With HSE06, we obtain for a substitutional tellurium impurity at the phosphorus site (site 2 of 2) in AsGa₄NP₂ (space group Cm) (substituted fraction x = 1/8) a substitution energy E_sub of 1.21 eV.